NH2/NH-terminated β-Si3N4(0001) with 6.0 NH2 nm⁻² and 6.0 NH nm⁻², N atom (in C2H11AlHfN3; bonded to 2 H, Al and Hf) of the adsorbed product of the step Hf-N-H* + AlMe3 → Hf-N-AlMe2* + CH4 (earlier: HfCl4 binds at N-H and loses Cl as HCl, then NH3 replaces the grafted group's Cl with NH2, releasing HCl (three times)), θ = 0.67 nm⁻² by r2SCAN on r2SCAN+rVV10 geometries (remark: the product may have lower forms) -> Bader charge of N (ground state) -1.54 e, Bader charge of N (with the core hole, counting its charge) -1.35 e, adsorbate's gain of Bader electrons with the core hole (which overstates the charge transfer) 0.18